{"formula": "monoclinic La8Ge3Sb3", "sg": "C2, No. 5", "xc": "r²SCAN+rVV10", "density of states at the Fermi level [per eV per atom]": 0.89}
{"formula": "tetragonal YPd5Al", "sg": "P4/mmm, No. 123", "xc": "r2SCAN", "density of states at the Fermi level [per eV per atom]": 0.28}
{"formula": "Sn3TeSe3", "sg": "P21/m", "xc": "r²SCAN+rVV10", "density of states at the Fermi level [per eV per atom]": 0.31}
{"formula": "hexagonal TaNiRh", "sg": "P63/mmc, No. 194", "xc": "r2SCAN", "density of states at the Fermi level [per eV per atom]": 0.30}
{"formula": "monoclinic AgMgSn2Te4", "sg": "P2/m, No. 10", "xc": "r²SCAN+rVV10", "density of states at the Fermi level [per eV per atom]": 0.20}
{"formula": "trigonal AgPt2Te3", "sg": "P-3m1, No. 164", "xc": "r2SCAN", "density of states at the Fermi level [per eV per atom]": 0.15}
{"formula": "rhombohedral Ti7Al6", "sg": "R-3m, No. 166", "xc": "r2SCAN", "density of states at the Fermi level [per eV per atom]": 0.59}
{"formula": "monoclinic Fe2Co", "sg": "P21/m, No. 11", "xc": "r2SCAN", "density of states at the Fermi level [per eV per atom]": 0.36}
{"formula": "orthorhombic Y2Mg5", "sg": "Ibam, No. 72", "xc": "r2SCAN", "density of states at the Fermi level [per eV per atom]": 0.85}
{"formula": "hexagonal barium titanium sulfide", "sg": "P63/mmc, No. 194", "xc": "r2SCAN", "density of states at the Fermi level [per eV per atom]": 0.050}
{"formula": "CaV2Al20", "sg": "Fd-3m", "xc": "r2SCAN", "density of states at the Fermi level [per eV per atom]": 0.30}
{"formula": "orthorhombic VMoB4", "sg": "Immm, No. 71", "xc": "r2SCAN", "density of states at the Fermi level [per eV per atom]": 0.42}
{"formula": "tetragonal Sc3Ru2Ge", "sg": "P4/mmm, No. 123", "xc": "r2SCAN", "density of states at the Fermi level [per eV per atom]": 0.36}
{"formula": "orthorhombic Zr6CoNi", "sg": "Amm2, No. 38", "xc": "r2SCAN", "density of states at the Fermi level [per eV per atom]": 0.95}
{"formula": "tetragonal Zr4VZn3", "sg": "P4/mmm, No. 123", "xc": "r2SCAN", "density of states at the Fermi level [per eV per atom]": 0.30}
{"formula": "rhombohedral Cu4GaP10", "sg": "R3m, No. 160", "xc": "r2SCAN", "density of states at the Fermi level [per eV per atom]": 0.29}